First-principles data

We ran GGA-PBE on a (001) slab of hafnium titanate (HfTiO4) [P2_1] (15.1 Å film) (remark: doubtful: it includes the strain energy of another functional's geometry) and found that its surface energy σ is 2.5 J/m2.
When a (11-20) slab of tantalum lead selenide TaPbSe2 [P-6m2] (8.5 Å film) is calculated with PET-OMAD-S (machine-learned potential), the surface energy σ is 0.9 J/m2.
We ran rigid-ion Morse (force field) on the (010) surface of MgZnO2 [C2/m] (4.5 Å film) and found that its surface energy σ is 2.0 J/m2.
When a (010) slab of Pt-Ni-Cd compound Pt2NiCd [C2/m] (8.3 Å film) is calculated with GGA-PBE, the surface energy σ is 1.6 J/m2.
We ran GGA-PBEsol on the (010) surface of Ti2CN [C2/m] (6.0 Å film) and found that its surface energy σ is 3.5 J/m2.
When the (010) surface of Ga2InP2As [Imm2] (6.0 Å film) is calculated with r²SCAN, the surface energy σ is 0.9 J/m2.
When Pb2MgSeTe2(110) [I4mm] (6.3 Å film) is calculated with GGA-PBE, the surface energy σ is 0.1 J/m2.
When a (110) slab of aluminum antimonide (AlSb) (6.5 Å film) is calculated with LAK (remark: doubtful: it includes the strain energy of another functional's geometry), the surface energy σ is 0.7 J/m2.
We ran GGA-PBE on WGeSi(110) [I4mm] (6.9 Å film) (remark: doubtful: it includes the strain energy of another functional's geometry) and found that its surface energy σ is 2.0 J/m2.
We ran MACE-MPA-0 (machine-learned potential) on the (100) surface of RuB2 [Pmmn] (8.5 Å film) and found that its surface energy σ is 2.4 J/m2.
When the (001) surface of rock-salt TiN [Fm-3m] (14.9 Å film) is calculated with rev-vdW-DF2 (remark: doubtful: it includes the strain energy of another functional's geometry), the surface energy σ is 1.7 J/m2.
We ran PET-OMAD-S (machine-learned potential) on a (10-11) slab of Ir-Cd compound Ir4Cd [R-3m] (9.5 Å film) and found that its surface energy σ is 2.3 J/m2.